Calculated properties

- AlNi2Sc (space group Fm-3m, #225): r²SCAN CIELAB lightness 71, redness (a*) -1, b* value 0.00, chroma (C*_ab) 1
- AuBiCa4 (space group P21/m, #11): r²SCAN ε″ (interband, 0.5 eV) 42, ε″ (interband, 0.75 eV) 33, ε″ (interband, 1 eV) 23, ε″ (interband, 1.25 eV) 22, ε″ (interband, 1.5 eV) 19, ε″ (interband, 2 eV) 11
- Bi2SrZn (space group Pnma, #62): r2SCAN+rVV10 CIELAB lightness 73, redness (a*) -4, b* value -9, chroma (C*_ab) 9
- Cs3F7Ti (space group P4/mbm, #127): r²SCAN splitting of the top two valence bands 0.00 eV